Task: estimate the GGA-PBEsol result for Ti₃MoGe₂ (No. 123) (remark: doubtful: differences from other cells or methods may come from unequal k-meshes, smearings or other settings).
Answer: resistivity ρ at 300 K 67.0 μΩ-cm

Task: estimate the r2SCAN meta-GGA result for Ti₄HfRu (No. 123).
Answer: resistivity ρ at 300 K 43.4 μΩ-cm

Task: estimate the GGA-PBEsol result for Zr₃RhAl₃Ge₂ (No. 189).
Answer: resistivity ρ at 300 K 163.7 μΩ-cm

Q: What does GGA-PBEsol give for rock-salt HfC (Fm-3m)?
A: The resistivity ρ at 300 K is 13.6 μΩ-cm.
Measurements on it find a resistivity of 37 μΩ cm (cubic (A1)).

Q: What does GGA-PBEsol give for Ru₂NiAl₃ (No. 65) (on the lattice of Ru2PtAl3)?
A: The resistivity ρ at 300 K is 5.9 μΩ-cm.

Task: estimate the GGA-PBEsol result for Mo₅IrAl₂ (No. 115).
Answer: resistivity ρ at 300 K 28.5 μΩ-cm

Q: What does GGA-PBEsol give for BaCu2Si (P63/mmc)?
A: The resistivity ρ at 300 K is 22.8 μΩ-cm.

Task: estimate the r2SCAN meta-GGA result for TaGeSi (No. 123).
Answer: resistivity ρ at 300 K 11.0 μΩ-cm
Experimentally, TaGeSi (P6222) has a resistivity of 60 μΩ cm (298 K).

Task: estimate the GGA-PBEsol result for YTe (No. 129).
Answer: resistivity ρ at 300 K 30.3 μΩ-cm

Task: estimate the r2SCAN meta-GGA result for CoSn₂ (No. 140).
Answer: resistivity ρ at 300 K 12.6 μΩ-cm

Task: estimate the GGA-PBEsol result for Be₅Hf (No. 191).
Answer: resistivity ρ at 300 K 28.5 μΩ-cm

Q: What does GGA-PBEsol give for PtCd₂ (No. 63)?
A: The resistivity ρ at 300 K is 7.3 μΩ-cm.

Task: estimate the r2SCAN meta-GGA result for VW₂CN₂ (No. 38).
Answer: resistivity ρ at 300 K 19.3 μΩ-cm

Q: What does GGA-PBEsol give for ScHfP₂ (No. 141)?
A: The resistivity ρ at 300 K is 17.7 μΩ-cm.

Task: estimate the r2SCAN meta-GGA result for Cu₄BP (No. 123).
Answer: resistivity ρ at 300 K 8.4 μΩ-cm

Q: What does r2SCAN meta-GGA give for NbTa2 (Fd-3m)?
A: The resistivity ρ at 300 K is 80.7 μΩ-cm.

Q: What does GGA-PBEsol give for La3SnO (Imm2)?
A: The resistivity ρ at 300 K is 114.7 μΩ-cm.

Q: What does GGA-PBEsol give for α-Zr (P63/mmc) (+1.5% shear strain between [11-20] and [0001])?
A: The resistivity ρ at 300 K is 51.1 μΩ-cm.
Experiment gives unstrained Zr (α, P63/mmc) a resistivity of 41 μΩ cm (293 K).

Task: estimate the GGA-PBEsol result for TiNi₂B₂ (No. 139).
Answer: resistivity ρ at 300 K 14.6 μΩ-cm

Task: estimate the r2SCAN meta-GGA result for Zr₂NiAl₈ (No. 123).
Answer: resistivity ρ at 300 K 24.7 μΩ-cm

Task: estimate the r2SCAN meta-GGA result for YNb₃Al₈ (No. 160).
Answer: resistivity ρ at 300 K 61.7 μΩ-cm

Q: What does GGA-PBEsol give for Ag₃Al₅ (No. 25)?
A: The resistivity ρ at 300 K is 8.0 μΩ-cm.

Q: What does r2SCAN meta-GGA give for La₂Ag₃Zn (No. 8)?
A: The resistivity ρ at 300 K is 55.2 μΩ-cm.

Q: What does GGA-PBEsol give for MgZr₃ (No. 194) (remark: doubtful)?
A: The resistivity ρ at 300 K is 111.6 μΩ-cm.